Computed values

Ta5Pd2 (I4/mmm, #139), +3.6% uniaxial strain along [100], other dimensions held by PET-MAD-S 1.6 (machine-learned potential) -> strain energy 12.02 meV atom⁻¹, uniaxial stress (tension positive) 6.075 GPa
PtCuPTe2 (Cmc21, #36), +2% biaxial strain in the (100) plane by PET-OMat-S (machine-learned potential) -> strain energy 6.353 meV atom⁻¹, average in-plane normal stress (+ tensile, − compressive) 2.282 GPa
CsRbLi2Br4 (Imm2), +2.4% shear strain between [100] and [010] by PET-OMAD-S (machine-learned potential) -> strain energy 0.304 meV atom⁻¹, stress in shear 0.132 GPa
VCoSi (Pnma, #62), +1.8% shear strain between [100] and [010] by SevenNet-l3i5 (machine-learned potential) -> strain energy 1.251 meV atom⁻¹, stress in shear 1.843 GPa
Co2Ni2Cu3 (Imm2, #44), -0.5% uniaxial strain along [001] by MACE-MPA-0 (machine-learned potential) -> strain energy 0.198 meV atom⁻¹, uniaxial stress (tension positive) -1.131 GPa
scheelite-type barium tungstate (I41/a, #88), -1.2% uniaxial strain along [001] by DFT (PBEsol) -> strain energy 0.579 meV atom⁻¹, uniaxial stress (tension positive) -0.702 GPa
zinc-blende SiGe (F-43m), +2% uniaxial strain along [001], other dimensions held by PET-OMat-S (machine-learned potential) -> strain energy 3.517 meV atom⁻¹, uniaxial stress (tension positive) 2.529 GPa
SrTlO6I (P312, #149), -2% uniaxial strain along [1-100] by DFT (PBEsol) -> strain energy 1.892 meV atom⁻¹, uniaxial stress (tension positive) -1.932 GPa
Cu6BiSbSe8 (Amm2, #38), +1.2% biaxial strain in the (001) plane by r2SCAN meta-GGA -> strain energy 1.029 meV atom⁻¹, average in-plane normal stress (+ tensile, − compressive) 0.580 GPa
CaAl2Te4 (I422, #97), +1% biaxial strain in the (110) plane by PET-OMAD-S (machine-learned potential) -> strain energy 1.332 meV atom⁻¹, average in-plane normal stress (+ tensile, − compressive) 0.686 GPa
InGaAl4Se6 (Cm, #8), +2.25% shear strain between [010] and [001] by rev-vdW-DF2 -> strain energy 0.296 meV atom⁻¹, stress in shear 0.162 GPa
SnGe3Si6 (Imm2, #44), +1.5% shear strain between [001] and [010] by GFN1-xTB (tight binding) -> strain energy 0.678 meV atom⁻¹, stress in shear 0.619 GPa